1. orthorhombic Ti3CoIr2Al6 (Cmmm), at 10 GPa: rev-vdW-DF2 calculated band gap 0.00 eV
2. Hg2Zn3Se4Te (R3m), at 4 GPa: DFT (PBEsol) calculated band gap 0.00 eV